| Compound | Space group | System | Theory | Result |
|---|---|---|---|---|
| tungsten molybdenum nitride WMoN2 | No. 164 | 8 GPa | r²SCAN | mean atomic volume 9.9 Å^3/atom |
| lithium copper niobium oxide Li3Cu4NbO8 | No. 12 | - | PBEsol | net spin moment 0.13 μB per atom |
| CdZn2S3 | P3m1 | +0.8% biaxial strain in the (0001) plane | mBJ | harmonic average of the effective mass of holes over crystal directions 0.809 m_e |
| zinc scandium aluminum oxide ZnScAlO4 | No. 160 | - | PBEsol | density ρ 4.213 g/cm3; average nearest-neighbor distance ⟨dNN⟩ 1.971 Å; unit-cell parameter a 3.250 Å; unit cell dimension c 26.02 Å; ⟨dNN⟩ (Zn site, 4-fold coordination) 1.988 Å |
| Ba3SeTe2 | No. 156 | P3m1 ordered phase, 12% dissimilar pairs | PBEsol | mean atomic volume 39.7 Å^3/atom |
| intermetallic MnFe2Pd4Ni5 | No. 25 | - | PBEsol | unit-cell parameter a 3.683 Å; unit-cell edge length b 3.690 Å; unit cell dimension c 10.84 Å; density ρ 9.988 g/cm3; average nearest-neighbor distance ⟨dNN⟩ 2.523 Å; shortest Mn nearest-neighbour distance 2.588 Å |
| tantalum vanadium nitride TaVN2 | No. 156 | uniaxially strained by -1% along [0001] | r²SCAN | mean density of states in a window of roughly ±0.4 eV centred on EF 0.540 states/eV per atom; strain energy per atom 1.924 meV/atom; applied uniaxial stress (σ > 0 for tension) -5.296 GPa |
| BaN8Si6 | No. 44 | under biaxial strain of +1% in the (100) plane, other dimensions fixed | r²SCAN | harmonic average of the effective mass of holes over crystal directions 1.621 m_e; strain energy per atom 2.947 meV/atom; average in-plane normal stress (+ tensile, − compressive) 4.275 GPa |